Computed values

r2SCAN+rVV10 on rescaled r2SCAN geometries predicts that an O(i) center in Ti in P63/mmc (most stable site, O next to 6 Ti, O taken from H2O with release of H2) (remark: the same calculation in r2SCAN missed its lab check on heats of solution) has a heat of solution without zero-point correction of -3.70 eV and an E_sol incl. r2SCAN ZPE of -3.92 eV.
r2SCAN + spin-orbit coupling predicts that Zr2PdSb3 in P-4m2 (r2SCAN structure) has an average carrier speed at the Fermi level of 5.94 ×10⁵ m/s.
vdW-DF2 gives HfCp(NMe2)3 adsorbed on bare W(110) (coverage 0.88 per nm², intact) a shortest bond length between an N atom of the adsorbate and an W atom of the surface of 2.39 Å.
ωB97M-V//ωB97X-D3(BJ) gives the gas-phase dissociative ionization e⁻ + c-C4H3F5 → C4H2F5 (SMILES FC1[CH]C(F)(F)C1(F)F) + H⁺ + 2 e⁻ (parent molecule: 1,1,2,2,3-pentafluorocyclobutane) a 0 K thermochemical limit for the reaction of 17.85 eV.
r2SCAN+rVV10//rev-vdW-DF2 gives the dissociation of Al(CH3CH(CH2)CH3)2F* into Al(CH3CH(CH2)CH3)2* and F* on Al-terminated γ-TiAl(110) (remark: this method puts whole depositions too far uphill; the slab's lower magnetic state isn't used) an energy of reaction with all species adsorbed separately of 0.50 eV.
r2SCAN gives the bound O–vacancy pair, with the vacancy on the Ti site, in Ti2AlC in P63/mmc (O next to 3 Ti, one Al atom moved from its own site to a site of Ti) a lowest of the three local vibrational mode energies of O (host atoms fixed) of 46 meV, an O LVM energy (middle of 3 modes, fixed host) of 47 meV and a ħω_max of the three O modes (fixed host) of 57 meV.
scalar-relativistic ωB97M-V predicts that an isolated pair of neutral Se and W atoms (lowest electronic state found, spin-unrestricted) (remark: unlike r2SCAN's) has a net number of unpaired electrons at 1.3 Å of 2, a net number of unpaired electrons at 1.4 Å of 2, a net number of unpaired electrons at 1.5 Å of 2, a net number of unpaired electrons at 1.6 Å of 2, a net number of unpaired electrons at 1.8 Å of 2 and a net number of unpaired electrons at 2 Å of 2.
B3LYP-D4/C-PCM with no outer waters gives [SbCl2(OH)3]²⁻ dissolved in water (roughly square pyramidal, singlet) a bond length r(O-H) at the H bearing the most positive charge of 0.974 Å, a zero-point energy of 104.9 kJ mol⁻¹ and an antimony coordination number (CN) of 5.
r2SCAN+rVV10//rev-vdW-DF2 gives CCHCHCC(ads) on Mo(321) (remark: the same calculation in rev-vdW-DF2 missed its lab check) a formation energy relative to CH4(g) and H2(g) of 4.31 eV.
rev-vdW-DF2 predicts that the reaction cyclo[CH(CH2CH3)CH2CH2CH2CH2]* → cyclo[C(CH2CH3)CH2CH2CH2CH2]* + H* on Rh(111) (remark: not checked against measurements) has an energy of reaction with all species adsorbed separately of 0.18 eV.
PBE0-D3(BJ) gives the gas-phase reaction Co(MeCp)(cod) → Co(cod) + MeCp (cod: 1,5-cyclooctadiene) a shortest Co–C bond distance to the departing ligand in the reactant of 2.053 Å, a longest cobalt-carbon distance to the departing ligand in the reactant of 2.092 Å, a total bond order to the leaving ligand (Wiberg-Mayer analysis) of 1.13, a net charge on the dissociating ligand in the undissociated reactant from Bader analysis of -0.30 e and an electronic dissociation energy to unrelaxed fragments of 413 kJ mol⁻¹.
rev-vdW-DF2 gives the reaction of Al(CH3CH(CH2)CH3)3F* with TiF3* to form Al(CH3CH(CH2)CH3)2F* and Ti(CH3CH(CH2)CH3)F3* on aluminum-terminated Al3Ti(110) (remark: this method puts whole depositions too far uphill) an energy of reaction with all species adsorbed separately of -0.78 eV.
HSE06 predicts that a Sb(Al) center in α-Al2O3 (charge -1, spin 1/2, about C3 symmetry, nucleus: O with 4 Al at 1.88 to 2.00 Å, 2.93 Å from the atom with the most spin, mean of 3 alike) has a PAW-sphere p spin population of the atom of 0.021 electrons.
transition-state theory on rev-vdW-DF2//r2SCAN+rVV10 predicts that the reaction MoCl5 → MoCl4* + Cl* at a full inhibitor layer of acetic acid (bound by AcOH → C2H3O2* + ½ H2; 7.6 per nm²) on Ru (0001), bare (1.57 nm² cell, gas at 10 Pa) (remark: not checked against measurements; a product has no bond to the surface, and might desorb; each molecule is taken to wait as the bound ion; the adsorbed precursor is ionized, so this holds only at about one per cell; the inhibitors move aside, over an unknown barrier; the product can fall back, so it assumes a further step that takes 1 s; with estimated vibrations) has a log10 of the net rate per site in s⁻¹ at 250 °C, ignoring competing reactions of -15.1, a log10 of the net rate per site in s⁻¹ at 400 °C, ignoring competing reactions of -14.9 and a log10 of the net rate per site in s⁻¹ at 550 °C, ignoring competing reactions of -14.7.
r2SCAN with semicore states predicts that an In atom (bonded to 5 O at 1.97 to 2.65 Å) in amorphous In-Ga-Zn oxide (In:Ga:Zn = 2:2:1) (defect-free, quenched sample 7) (remark: such values missed their lab check, which had only other elements; a learned potential made the glass) has a ¹¹⁵In C_Q of -378 MHz.
HSE06-D3(BJ)//r2SCAN+rVV10 predicts that the reaction PH3(g) → PH2* + H* (dissociative adsorption) at the two atoms of one dimer (bare Si and bare Si) on clean Si(001)-(2×1) with one Sb atom in the nearest equivalent top-layer site not bonded to the reaction site (2.36 nm² cell) (remark: not checked against measurements) has a reaction energy relative to the separated reactants of -2.50 eV.
RPBE//rev-vdW-DF2 gives CHCHCH* → C2H2* + CH* on Ni(111) (remark: the saddle has no imaginary mode on a rigid slab; the barrier may be too low, as DFT didn't follow the whole path) an energy barrier for the surface reaction from the adsorbed initial state of 0.81 eV.
rev-vdW-DF2 predicts that an adlayer of CN on Si-terminated Mo3Si(110) (1.35 nm² cell) (remark: the surface itself rearranges) has a work function at an adsorbate density of 8.9 nm⁻² of 7.13 eV and an average net Bader charge on each adsorbate at 8.9 nm^-2 of -1.12 e.
PBE0-D3(BJ)//ωB97X-D3(BJ) gives the gas-phase dissociative electron attachment e⁻ + Si(CH2SiMe3)F3 → Si(CH2SiMe3)F2⁻ + F (remark: not checked against measurements) a 0 K thermochemical limit for the reaction of 5.19 eV.
RPBE//r2SCAN+rVV10 gives the removal of one surface atom as SiCl3(g) on initially clean Si(100)-p(2×2) with buckled dimers after adsorption of 13.5 Cl atoms per nm² (1.18 nm² cell) (remark: not checked against measurements; a rebuilt layer, which a real surface needn't reach; an upper bound) a minimum removal energy over the sites sampled, any ligands coming from the surface of 1.25 eV.
PBEsol + Boltzmann transport with a constant mean free path predicts that Cs5Hg19 in I4/m (r2SCAN structure) (remark: the same calculation in r2SCAN missed its lab check) has an apparent carrier concentration from the magnitude of the mean Hall coefficient at 295 K of 0.233 ×10²² cm⁻³ and a carrier Hall mobility normalised to a mean free path of 1 nm at 295 K of 6.00 cm²/(V s).
RPBE + dilute-defect thermodynamics with r2SCAN vibrations gives interstitial Al in Al in Fm-3m (Al-Al dumbbell on Al's site, oriented about ⟨100⟩) (remark: not checked against measurements) a lg cd at thermal equilibrium, 400 °C, cd per lattice site of -14.9.
CCSD(T)//ωB97X-D3(BJ) gives the electron-induced heterolytic cleavage IrHCl3 → IrHCl2⁺ + Cl⁻ in the gas phase (remark: not checked against measurements) a 0 K thermochemical limit for the reaction of 8.51 eV.
CCSD(T)//ωB97X-D3(BJ) predicts that gaseous MoMe(CO)3 (name: tricarbonyl(methyl)molybdenum) (remark: not checked against measurements) has a vertical IP of 7.81 eV, an IE_ad of 7.21 eV, an electron affinity at the fixed neutral geometry of 2.60 eV, an electron affinity (adiabatic) of 3.02 eV and a VDE of the anion of 3.31 eV.